Simulation summary

crystal; space group; case; theory; remark; result
Pt4Ag5; I4/mmm; -; PBEsol; -; average volume per atom 15.8 Å^3/atom
rhombohedral Au2Sn3; R-3c, No. 167; Cd substituting for Au, 1 of 12 replaced; HSEsol; -; average DOS within approximately ±0.4 eV of the Fermi level 0.350 states/eV per atom
orthorhombic MgCdZnTe3(010) slab; Imm2, No. 44; t_film = 8.9 Å; mTASK; -; EA 2.52 eV
SnSi4C3Ge2; P3m1; neutral Si-on-Ge antisite (site 2 of 2), 30-atom cell; PBEsol; -; average DOS within approximately ±0.4 eV of the Fermi level 0.174 states/eV per atom
orthorhombic Ga2BAs2Sb(100) slab; Imm2, No. 44; t_film = 9.7 Å; LDA; doubtful: it includes the strain energy of another functional's geometry; surface energy 0.87 J/m²
orthorhombic RuB(100) slab; Immm, No. 71; t_film = 7.2 Å; r2SCAN; -; work function 4.80 eV
monoclinic CuHg2InSe4(010) slab; Cm, No. 8; t_film = 10.5 Å; HSE06; -; IP 5.54 eV
Sr2In; P31m; Mg substituting for In (6-fold site), 1 in 9; OFR2; doubtful: it includes the strain energy of another functional's geometry; substitution energy 1.34 eV